According to vdW-DF-cx, Hf5Zr3Si8 in C2 has a calculated band gap of 0.00 eV.
According to rSCAN, WNi in P4/mmm (+0.8% biaxial strain in the (001) plane) has a calculated band gap of 0.00 eV.
According to RPBE, rhombohedral KNbO3 in R3m (-2% uniaxial strain along [11-20]) has a calculated band gap of 1.91 eV.
At the DFT-LDA level, Na3Cl2I in P-3m1, no. 164 shows a calculated band gap of 2.78 eV.
At the GW (G₀W₀@PBE) level, silver bifluoride in R-3m, no. 166 shows a calculated band gap of 4.55 eV.
At the HSE06@PBE level, GeSi2N4 in Imma (+0.8% biaxial strain in the (001) plane) shows a calculated band gap of 3.13 eV.
According to HSE06 hybrid DFT, an atomically thin sheet of indium monosulfide (+1.6% in-plane uniaxial strain perpendicular to the shortest lattice vector, other dimensions fixed) has a calculated band gap of 2.43 eV.
According to PBE+D3+SOC, CdZnTe2 in P3m1 (at 6 GPa) has a calculated band gap of 1.04 eV.
According to HSE06@PBE, a sheet of NbWReS6 (+0.5% uniaxial strain in its plane, at right angles to a shortest lattice vector) (remark: doubtful: the step to a band edge, which was taken from another method's bands, may not hold here) has a calculated band gap of 1.85 eV.
At the DFT (PBEsol) level, barium iron niobate in P4/mmm, no. 123 (non-spin-polarized) shows a calculated band gap of 0.00 eV.
At the PBEsol0 level, CdZnPt2F12 in P-1 shows a calculated band gap of 4.88 eV.
At the DFT-LDA level, NbSbBr in P3m1, no. 156 shows a calculated band gap of 0.00 eV.
At the r²SCAN+D4 level, Ga3As2Sb in Cm, no. 8 (cell parameters taken from In3As2Sb) shows a calculated band gap of 0.00 eV.
According to HSE06@PBE, Ca3AsPO8 in R3m, no. 160 (+2% strain applied along the [11-20] axis) has a calculated band gap of 6.34 eV.
At the AM05 level, TaRe in Cmmm shows a calculated band gap of 0.00 eV.
According to rSCAN, TiSiC2 in P3m1 has a calculated band gap of 1.39 eV.